Calculated properties

ωB97M-V//ωB97X-D3(BJ) predicts that the gas-phase dissociative ionization e⁻ + OsO2 → OsO + O⁺ + 2 e⁻ (remark: not checked against measurements; a ground state's spin is unsure; spin-contaminated; lacks the spin-orbit correction) has a thermochemical threshold energy at 0 K of 20.13 eV.

HSE06 hybrid DFT gives the point defect Sr_Ga in ZnInGaO4 (indium gallium zinc oxide) (R3m) (remark: not checked against measurements) a zero phonon line (electron capture at charge 0) of 2.30 eV, a relaxation energy (electron capture at charge 0) of 0.95 eV, a mean phonon energy (electron capture at charge 0) of 46 meV, a lower bound on the Huang Rhys factor (electron capture at charge 0) of 20.8, a classical barrier to nonradiative capture (electron capture at charge 0) of 0.48 eV and an emission peak if radiative (electron capture at charge 0) of 1.35 eV.

r2SCAN + one-dimensional multiphonon theory with HSE06 coupling gives F on O's site next to a vacancy of O in monoclinic HfO2 (P21/c) (on the O site with 4 Hf neighbours at a mean 2.20 Å and the O site with 3 Hf neighbours at a mean 2.08 Å, net spin 1 μB at charge 0 and 0 μB at charge -1) (remark: near or past the s-wave limit, so it only shows fast capture; such values missed their lab check badly, and real capture can be far faster) a direct multiphonon capture cross-section at 300 K (electron capture at charge 0) of 3.9e-16 cm².

r2SCAN+rVV10 predicts that SiH2I2 on dried a-SiO2, free OH density 1.4 × 10¹⁴ cm⁻², with strained, exposed Si (intact molecule, surface coverage 0.69 nm^-2) (remark: one small patch, and a learned potential made the glass; the surface is metastable, as it has a lower form; at best metastable, as a reacted form is lower in r2SCAN+rVV10) has a net Bader charge on the adsorbate of 0.07 e and a vacuum level shift on adsorption of 0.06 eV.

r2SCAN+rVV10//rev-vdW-DF2 gives the reaction SiHCl2(a) → SiHCl(a) + Cl(a) on RhSi(011) in the MnP structure with Si termination (axes b < a < c) (remark: the same calculation in rev-vdW-DF2 missed its lab check) an activation barrier from the adsorbed reactant of 0.06 eV.

r2SCAN+rVV10 predicts that MoCl5 adsorbed on a full inhibitor layer of pivalic acid (bound by tBuCOOH + OH* → C5H9O2* + H2O; 3.6 per nm²), less one molecule per cell, on amorphous Al2O3 with 7.2 OH per nm² (1.11 nm² cell) (remark: not checked against measurements; one patch of a glass that a learned potential made; the slab has a lower form) has a molecular adsorption energy (negative if bound) of -0.79 eV.

transition-state theory on rev-vdW-DF2//r2SCAN+rVV10 predicts that the reaction HfI4 → HfI3* + I* at a full inhibitor layer of butylphosphonic acid (bound by BuPO3H2 → PC4H10O3* + ½ H2; 5.7 per nm²), less one molecule per cell, on bare Ru(0001) (1.57 nm² cell, gas at 10 Pa) (remark: not checked against measurements; from a constrained structure, not a true saddle; includes a rearrangement of the surface; the inhibitors move aside, over an unknown barrier; the reference layer relaxed to a lower form; the top may be a constrained point on the way into the layer; with estimated vibrations) has a log10 of the net rate per site in s⁻¹, ignoring competing reactions (150 °C) of -25.6, a log10 of the net rate per site in s⁻¹, ignoring competing reactions (250 °C) of -21.1 and a log10 of the net rate per site in s⁻¹, ignoring competing reactions (350 °C) of -18.0.

r2SCAN on HSE06 geometries gives the Al_Ga–N_i pair in wurtzite gallium nitride (charge 0, spin 1/2, about C1 symmetry, nucleus: Ga with 4 N at 1.86 to 1.93 Å, 1.86 Å from the atom with the most spin) (remark: the isotropic part lacks core polarization; in a test radical the isotropic part was over 25% off the all-electron value) an isotropic ⁶⁹Ga hyperfine coupling a of -84.2 MHz and an axial ⁶⁹Ga hyperfine coupling b (A∥ = a + 2b) of 2.61 MHz.